| Formula | Symmetry | System | Functional | Remark | Result |
|---|---|---|---|---|---|
| amorphous Ga-Zn oxide (Ga:Zn = 2:1) | - | H atom (of a hydroxyl; nearest O at 1.001 and 1.59 Å; its O has Ga at 1.86 Å (which has 4 O), Zn at 1.93 Å (4 O)) at interstitial H (charge +1; as a hydroxyl; nearest metals Zn at 2.3 Å, Ga at 2.4 Å, Zn at 2.6 Å, Zn at 2.8 Å and Ga at 3.1 Å) | LAK on r²SCAN geometries | such values missed their lab check, which had only other elements; a learned potential made the glass | quadrupole coupling C_Q of ²H 0.183 MHz; field-gradient asymmetry η 0.13 |
| hexagonal titanium | P6_3/mmc | interstitial H diffusion, over-barrier hopping only, D_min direction, D nearly independent of direction | r²SCAN + harmonic transition-state theory | this method missed its lab check on activation energies | log10 of the diffusivity in m²/s (100 °C) -14.0; log10 of the diffusivity in m²/s (400 °C) -10.5; log10 of the diffusivity in m²/s (800 °C) -8.9; activation energy of diffusion (Arrhenius slope at 400 °C) 0.58 eV; log10 of the diffusion prefactor D0 in m²/s (400 °C) -6.1 |
| amorphous HfO2 with 6.7 OH per nm² | - | reaction O-H* + WCl5 → O-WCl4* + HCl, 1.19 nm² cell | HSE06-D3(BJ)//r²SCAN+rVV10 | not checked against measurements; one patch of a glass that a learned potential made | reaction energy (from the separated reactants to the separated products, with the surface annealed) -2.54 eV |
| a 5-layer stack of WS2 in AbA CaC AcA CaC AbA stacking | - | sites lettered from the bottom, anions in capitals | rev-vdW-DF2 | not checked against measurements | mean electrostatic potential at layer 2's atoms minus layer 1's (from the bottom) 68.3 mV; mean electrostatic potential at layer 3's atoms minus layer 2's (from the bottom) 0.0 mV; mean electrostatic potential at layer 4's atoms minus layer 3's (from the bottom) 0.0 mV; mean electrostatic potential at layer 5's atoms minus layer 4's (from the bottom) -68.3 mV |
| an adlayer of atomic H on Si-terminated Mo5Si3(110) | - | 1.01 nm² cell | harmonic free energies on r²SCAN+rVV10//rev-vdW-DF2 | not checked against measurements; rough, and ignores reactions | equilibrium coverage (200 °C, under 10 Pa of H2) 1.0 per nm²; equilibrium coverage (300 °C, under 10 Pa of H2) 0.0 per nm²; equilibrium coverage (400 °C, under 10 Pa of H2) 0.0 per nm² |
| the gas-phase dissociation Fe(OAc)2 → Fe(OAc) + OAc | - | - | r²SCAN-D4//ωB97X-D3(BJ) | not checked against measurements; a ground state's spin is unsure | bond dissociation energy at 0 K 4.51 eV |
| Ga2O3 (amorphous) | - | O atom (neighbours Ga at 1.83 Å (which has 4 O), Ga at 1.93 Å (4 O), Ga at 2.02 Å (5 O); 2.38 Å from the defect) at an O vacancy (charge 0; the missing O was bonded to 4 Ga; nearest metals Ga at 1.4 Å, Ga at 2.0 Å, Ga at 2.1 Å, Ga at 2.2 Å and Ga at 3.4 Å), 1 eV smearing, energy calibration from the experimental ZnO peak position | LAK with a full core hole on r²SCAN geometries | such values missed their lab check; a learned potential made the glass | onset of the O K-edge absorption (where the cross-section reaches 0.25 Mb) 532.34 eV; centroid of the O K-edge absorption (over 528 to 548 eV) 538.75 eV; peak energy of the O K-edge absorption (1st of 2 peaks) 533.9 eV; peak energy of the O K-edge absorption (2nd of 2 peaks) 538.3 eV |
| underdense amorphous InGaZnO4 of density 5.53 g/cm³ | - | Ga atom (with a share of the trapped electrons; neighbours O at 1.84, 1.92 and 1.92 Å; nearest metal Zn at 2.51 Å; 1.67 Å from the defect) at an O vacancy (charge 0; the missing O was bonded to 1 In, 2 Ga and 1 Zn; nearest metals Ga at 1.7 Å, Zn at 1.8 Å, In at 2.4 Å, Ga at 2.5 Å and Ga at 3.4 Å) | HSE06 on r²SCAN geometries | such values missed their lab check; a learned potential made the glass | quadrupole coupling C_Q of ⁷¹Ga 26.4 MHz; field-gradient asymmetry η 0.57 |
| dried amorphous SiO2, with strained, exposed Si and 1.4 free OH per nm² | - | reaction O-H* + HfCl4 → O-HfCl3* + HCl, 1.45 nm² cell | r²SCAN+rVV10 | one patch of a glass that a learned potential made; the slab has a lower form | H-Cl distance at the transition state (a bond that the reaction forms) 1.43 Å; Hf-O distance at the transition state (a bond that the reaction forms) 2.04 Å; O-H distance at the transition state (a bond that the reaction breaks) 1.39 Å; lower bound on the transition state's imaginary frequency 390 cm-1 |
| NH2⁻ + SiH(NH2) fragmentation channel in DEA to gaseous SiH(NH2)2 | - | - | PBE0-D3(BJ)//ωB97X-D3(BJ) | not checked against measurements | thermochemical threshold energy at 0 K 2.33 eV |
| non-crystalline Ta2O5 with 4.7 surface OH groups per square nanometer | - | reaction O-H* + Ru(EtCp)(NC4H4) → O-Ru(EtCp)* + pyrrole (Ru(EtCp)(NC4H4) = (ethylcyclopentadienyl)(pyrrolyl)ruthenium), surface cell area 1.27 nm², p = 10 Pa | transition-state theory on optB88-vdW//r²SCAN+rVV10 | not checked against measurements; one patch of a glass that a learned potential made; the slab has a lower form | Arrhenius activation energy of desorption of the gaseous product (250 °C) 0.99 eV; log10 of the rate constant of desorption of the gaseous product in s⁻¹ (250 °C) 7.8 |
| gaseous BMe(PH3) | - | name: methyl(phosphine)boron | ωB97X-D3(BJ) | a ground state's spin is unsure | B-C distance 1.568 Å; B-P distance 1.802 Å; C-B-P angle 139 degrees |
| gaseous HSO2 | - | name: hydridodioxosulfur | B2GP-PLYP-D3(BJ)//ωB97X-D3(BJ) | - | adiabatic electron affinity 2.49 eV |
| tetragonal hafnium orthosilicate | I4_1/amd | point defect La_Hf, ground-state configuration in each charge state | DD-r²SCAN | not checked against measurements | transition level above valence band (+1/0) 0.97 eV; pressure coefficient of the transition level's height above the valence band (+1/0) -5 meV/GPa; pressure coefficient of the transition level's depth below the conduction band (+1/0) 30 meV/GPa |
| ordered inverse spinel dizinc stannate | P4_122 | point defect Pb_Sn | HSE06 hybrid DFT | this charge state isn't settled | distance from the Pb atom to its nearest neighbour, O (charge 0) 2.10 Å; displacement of the Pb atom from the lattice site (charge 0) 0.04 Å |
| amorphous mixed oxide of indium, gallium and zinc in the atomic proportions 3:2:1 | - | interstitial H (charge +1) | r2SCAN meta-GGA | not checked against measurements; a learned potential made the glass; without the cell's charged background, about 0.2 eV higher per unit of positive charge; with the core hole its sign may differ; some sites include a lasting rearrangement of the glass | initial-state O 1s binding-energy shift (averaged over the O other than a hydroxyl's within 4 Å of the defect, relative to the same atoms without it, mean over 8 sites) 0.10 eV; initial-state O 1s binding-energy shift (averaged over the O other than a hydroxyl's within 4 Å of the defect, relative to the same atoms without it, lowest of 8 sites) -0.10 eV; initial-state O 1s binding-energy shift (averaged over the O other than a hydroxyl's within 4 Å of the defect, relative to the same atoms without it, highest of 8 sites) 0.16 eV |
| otherwise H-covered 4H-SiC(000-1) | - | reaction SiCl2(g) + CH3* → CH2(SiHCl2)* (insertion in a surface bond) at a surface C atom, with an H-terminated C neighbour, 0.98 nm² supercell | r²SCAN+rVV10 | not checked against measurements | adsorption energy before reaction (negative if bound) -0.36 eV; reaction energy (from the separated reactants to the product) -1.64 eV |
| Er-doped polar orthorhombic Hf0.5Zr0.5O2 (Pca2₁) with Er on 18.8% of cation sites and charge-compensating vacancies on 4.69% of O sites | - | no applied stress, random alloy modelled by one Hf13Zr13Er6O61 SQS, single-domain, axis convention: 1 the longest axis, 3 parallel to P on the fluorite-referenced branch | DFT-LDA | not checked against measurements; the polar phase is strongly distorted; a more distorted form of the stress-free polar phase is lower | piezoelectric constant d31 13.9 pm/V; piezoelectric constant d32 -4.8 pm/V; piezoelectric constant d15 2.8 pm/V; piezoelectric constant d24 15.3 pm/V |
| the second intermediate in the aqueous cleavage of the Si-O bond of Si(OH)2F-OSiH3 (a cluster model of SiO2) by H2O2 (keeping its O-O bond) | - | 3 further explicit waters, etchant at 1 mol/L, associative path; at this point: adduct | B3LYP-D4/C-PCM | - | Si-O distance (bond to the leaving group) 1.881 Å |
| one N dopant at a first-layer Ta lattice site of the Ta(110) slab | - | off-site relaxation of N | rev-vdW-DF2 | - | height of N above the clean surface's top atoms 0.09 Å; displacement of N from the lattice site 1.77 Å; distance from N to the nearest Ta 2.04 Å; Bader charge of N -1.53 e; largest displacement of a host atom 0.53 Å |
| cadmium–mercury neutral-atom pair in isolation | - | Cd → Hg (at rest), vs. E_lab, classical scattering on the repulsive part of V(r), lowest state found | scalar-relativistic r²SCAN | not checked against measurements | nuclear stopping cross section (at 156 eV) 421 eV Å²; nuclear stopping cross section (at 468 eV) 821 eV Å²; nuclear stopping cross section (at 1560 eV) 1570 eV Å²; nuclear stopping cross section (at 4681 eV) 2640 eV Å² |
| initially bare anatase TiO2(101), after replacing 3.4 O per nm² by S | - | 1.16 nm² cell | r²SCAN+rVV10 | - | mean Bader charge before the modification (surface Ti bonded to 1 S of the added atoms) 2.32 e; mean Bader charge after the modification (surface Ti bonded to 1 S of the added atoms) 2.21 e; mean length of the intact back bonds to O before the modification (surface Ti bonded to 1 S of the added atoms) 1.971 Å; mean length of the intact back bonds to O after the modification (surface Ti bonded to 1 S of the added atoms) 1.949 Å |
| cubic ruthenium monoaluminide | Pm-3m | suspended (111)-oriented film, 1.12 nm in thickness,, 13 atomic planes, Al termination on each side, ordered Cl adsorption on the top surface at 6.5 atoms nm⁻², [10-1] transport at 300 K, from projections onto atom-centered spheres | r2SCAN meta-GGA | - | share of the ballistic conductance (layer 12 from the top, Ru) 16.2 %; share of the ballistic conductance (layer 13 from the top, Al) 1.7 % |
| orthorhombic CuTiGe | Pnma | r²SCAN geometry, b < a < c setting | HSE06 hybrid DFT | - | mean Fermi velocity 3.54 ×10⁵ m/s |